Compound & System & Method & Result \\
\hline
second transition state in the aqueous cleavage of the Si-O bond of Si(C3H7)(OH)2-OSiH3 (a cluster model of a low-k film or a silane's monolayer) by acid hydrolysis with H3O⁺ & 3 further explicit waters, etchant at 1 mol/L, associative path; at this point: Si-O breaks and H transfer & B3LYP-D4/C-PCM & d(Si–O) for the bond to the leaving group 2.109 angstrom; imaginary frequency (absolute value) 450 cm⁻¹ \\
the fourth transition state in the aqueous cleavage of the Si-O bond of Si(OSi(OH)3)(OH)2-OSi(OH)3 (a cluster model of SiO2) by HF with H3O⁺ & 3 further explicit waters, etchant at 1 mol/L, its parts already together, associative path; at this point: Si-O breaks & B3LYP-D4/C-PCM & d(Si–O) for the bond to the leaving group 2.231 angstrom; imaginary frequency (absolute value) 102 cm⁻¹ \\
fifth transition state in the aqueous cleavage of the Si-O bond of SiF3-OAs(OH)2 (a cluster model of arsenic-doped oxide) by OH⁻ & 3 further explicit waters, etchant at 1 mol/L, associative path; at this point: Si-O breaks and H transfer & B3LYP-D4/C-PCM & d(Si–O) for the bond to the leaving group 1.940 angstrom; imaginary frequency (absolute value) 644 cm⁻¹ \\
third transition state in the aqueous cleavage of the Si-O bond of Si(OSiH3)(OH)F-OSiH3 (a cluster model of SiO2) by HF with H3O⁺ & 3 further explicit waters, etchant at 1 mol/L, its parts already together, associative path; at this point: Si-O breaks & B3LYP-D4/C-PCM & d(Si–O) for the bond to the leaving group 2.241 angstrom; imaginary frequency (absolute value) 147 cm⁻¹ \\
first TS in the Si-O bond-breaking reaction of OH⁻(aq) with the SiO$_{2}$ model cluster Si(OH)$_{3}$-OSi(OH)$_{3}$ & 3 further explicit waters, etchant at 1 mol/L, associative path; at this point: Si-O forms and H transfer & B3LYP-D4/C-PCM & d(Si–O) for the bond to the leaving group 1.675 angstrom; imaginary frequency (absolute value) 725 cm⁻¹; Si···O distance for the bond being formed 1.899 angstrom; attack angle relative to the bond to the leaving group 89 deg \\
first intermediate in the aqueous cleavage of the Si-O bond of Si(OSiH3)F2-OSiH3 (a cluster model of SiO2) by water (helped by ethylenediamine) & 3 further explicit waters, etchant at 1 mol/L, associative path; at this point: adduct & B3LYP-D4/C-PCM & d(Si–O) for the bond to the leaving group 1.645 angstrom \\
first transition state in the aqueous cleavage of the Si-O bond of Si(CH3)(OH)2-OH (a cluster model of a low-k organosilicate) by H3PO4 & 3 further explicit waters, etchant at 1 mol/L, associative path; at this point: Si-O forms and H transfer & B3LYP-D4/C-PCM & d(Si–O) for the bond to the leaving group 1.674 angstrom; imaginary frequency (absolute value) 458 cm⁻¹; Si···O distance for the bond being formed 1.975 angstrom; attack angle relative to the bond to the leaving group 91 deg \\
second transition structure along the aqueous reaction pathway for F⁻-mediated Si–O scission in SiO$_{2}$ modeled as a Si(OH)$_{3}$-OSi(OH)F$_{2}$ cluster & 3 further explicit waters, etchant at 1 mol/L, associative path; at this point: Si-O breaks & B3LYP-D4/C-PCM & d(Si–O) for the bond to the leaving group 2.309 angstrom; imaginary frequency (absolute value) 128 cm⁻¹ \\
aqueous Si(OSiH3)2Cl-OSiH3 & before any attack on the bond shown by the dash & B3LYP-D4/C-PCM & d(Si–O) for the bond to the leaving group 1.606 angstrom \\
first transition state in the aqueous cleavage of the Si-O bond of SiF3-OAs(OH)2 (a cluster model of arsenic-doped oxide) by water & 3 further explicit waters, in pure water, associative path; at this point: Si-O forms & B3LYP-D4/C-PCM & d(Si–O) for the bond to the leaving group 1.600 angstrom; imaginary frequency (absolute value) 160 cm⁻¹; Si···O distance for the bond being formed 2.269 angstrom; attack angle relative to the bond to the leaving group 81 deg \\
the gas-phase reaction Si(CH3)3(OCH3) + Si(OH)(OSiH3)3 → Si(OH)(CH3)3 + Si(OCH3)(OSiH3)3 & second reactant: a molecular model of a lone silanol; surface modeled: silica & ωB97X-D3(BJ) & length of the reacting Si–O bond in the first reactant 1.66 angstrom; Mayer bond order of the reacting Si-O bond in the first reactant 1.12; first reactant's Hirshfeld charge on silicon 0.43 e; d(Si–O) of the reacting bond in the second reactant 1.63 angstrom; Mayer bond order of the reacting Si-O bond in the second reactant 1.34; Hirshfeld atomic charge of Si at the reaction center in reactant 2 0.61 e \\
intermediate in the aqueous cleavage of the Si-O bond of Si(C3H7)(OH)2-OSiH3 (a cluster model of a low-k film or a silane's monolayer) by water (helped by H3PO4) & 3 further explicit waters, etchant at 1 mol/L, associative path; at this point: adduct & B3LYP-D4/C-PCM & d(Si–O) for the bond to the leaving group 1.726 angstrom \\